First-principles data

Within r2SCAN+rVV10//rev-vdW-DF2, the reaction SiBr2Cl2* → SiBrCl2* + Br* on Si-terminated tetragonal MoSi2(112) (remark: the same calculation in rev-vdW-DF2 missed its lab check) is found to have a forward activation barrier from the adsorbed reactant of 0.54 eV and a saddle-point energy with respect to the gaseous reactant of 0.03 eV.